| crystal | space group | case | theory | average volume per atom [A^3/atom] |
|---|---|---|---|---|
| Mo2VPtSe8 | P2/m | at 2 GPa | rev-vdW-DF2 | 19.9 |